Calculated properties

Crystal; System; Theory; Remark; Result
CdTe (F-43m) with Cl on 3.12% of the Te sites (4.5×10²⁰ cm⁻³); periodic array of neutral dopants, at the undoped r2SCAN+rVV10 lattice, no spin-orbit coupling; LAK on r²SCAN geometries; the same calculation in HSE06 missed its lab check; computed band-gap change ΔE_g for jellium electron doping of the pure host to the same carrier concentration -0.004 eV
wurtzite CdSe (P63mc) with Br on 1.39% of the Se sites (2.4×10²⁰ cm⁻³); periodic array of neutral dopants, at the undoped r2SCAN+rVV10 lattice, no spin-orbit coupling; TASK on r²SCAN geometries; the same calculation in HSE06 missed its lab check; "computed band-gap change ΔE_g for jellium electron doping of the pure host to the same carrier concentration -0.020 eV; increase in the optical gap ΔE_g,opt (undoped host, equal electron density in jellium) 0.759 eV; m*_e,opt of the undoped host at matched carrier density with jellium compensation 0.274 mₑ; unscreened plasma frequency of the undoped host with the same number of electrons in a jellium background 1.11 eV"
bulk InN (P63mc) in which selenium occupies 6.25% of the nitrogen positions (impurity density 2.0×10²¹ cm⁻³); periodic array of neutral dopants, at the undoped r2SCAN lattice, no spin-orbit coupling; HSE06 on r²SCAN geometries; this method missed its lab check; "computed band-gap change ΔE_g for jellium electron doping of the pure host to the same carrier concentration -0.182 eV; increase in the optical gap ΔE_g,opt (undoped host, equal electron density in jellium) 2.281 eV; m*_e,opt of the undoped host at matched carrier density with jellium compensation 0.514 mₑ; unscreened plasma frequency of the undoped host with the same number of electrons in a jellium background 2.32 eV"
Be-doped InAlP2 (P-4m2, 6.25% of Al sites substituted, 6.8×10²⁰ cm⁻³); ordered alloy, periodic array of neutral dopants, at the undoped r2SCAN lattice, no spin-orbit coupling; HSE06 on r²SCAN geometries; this method missed its lab check; "computed carrier-induced bandgap shift at matched hole density (undoped host, uniform neutralising background) -0.005 eV; optical effective mass of the undoped host with the same number of holes in a jellium background 0.621 mₑ; unscreened plasma energy of the undoped host at the same hole concentration with a jellium background 1.23 eV"
GaAlAs2 in the P-4m2 structure with 12.5% Mg occupancy of the Al sublattice (1.4×10²¹ cm⁻³); ordered alloy, periodic array of neutral dopants, at the undoped r2SCAN lattice, no spin-orbit coupling; r2SCAN; the same calculation in HSE06 missed its lab check; "computed carrier-induced bandgap shift at matched hole density (undoped host, uniform neutralising background) 0.026 eV; increase in the absorption threshold energy on adding the same number of holes to the undoped host in jellium 0.409 eV; optical effective mass of the undoped host with the same number of holes in a jellium background 0.514 mₑ; unscreened plasma energy of the undoped host at the same hole concentration with a jellium background 1.92 eV"
Zn2SnO4 (P4122) doped to 1.5×10²¹ cm⁻³ with Ce on the Zn sublattice (6.25% of sites); periodic array of neutral dopants, site beside 4 O, at the undoped r2SCAN lattice, site symmetry 2, no spin-orbit coupling; r2SCAN; the same calculation in HSE06 missed its lab check; "computed band-gap change ΔE_g for jellium electron doping of the pure host to the same carrier concentration -0.021 eV; increase in the optical gap ΔE_g,opt (undoped host, equal electron density in jellium) 1.362 eV; m*_e,opt of the undoped host at matched carrier density with jellium compensation 0.469 mₑ; unscreened plasma frequency of the undoped host with the same number of electrons in a jellium background 2.13 eV"
bulk ZnO (P63mc) in which arsenic occupies 2.78% of the zinc positions (impurity density 1.2×10²¹ cm⁻³); periodic array of neutral dopants, at the undoped r2SCAN lattice, site symmetry m, no spin-orbit coupling; HSE06 on r²SCAN geometries; "this method missed its lab check; another form is close in energy, and other methods may prefer it"; "computed band-gap change ΔE_g for jellium electron doping of the pure host to the same carrier concentration -0.136 eV; increase in the optical gap ΔE_g,opt (undoped host, equal electron density in jellium) 1.223 eV; m*_e,opt of the undoped host at matched carrier density with jellium compensation 0.437 mₑ; unscreened plasma frequency of the undoped host with the same number of electrons in a jellium background 1.93 eV"
Br_S-doped HfS2 (P-3m1) at 5.56% site fraction, 1.7×10²¹ Br/cm³; bulk layered crystal, periodic array of neutral dopants, at the undoped r2SCAN+rVV10 lattice, no spin-orbit coupling; TASK on r²SCAN+rVV10 geometries; the same calculation in HSE06 missed its lab check; "computed band-gap change ΔE_g for jellium electron doping of the pure host to the same carrier concentration 0.007 eV; m*_e,opt of the undoped host at matched carrier density with jellium compensation 0.726 mₑ; unscreened plasma frequency of the undoped host with the same number of electrons in a jellium background 1.77 eV"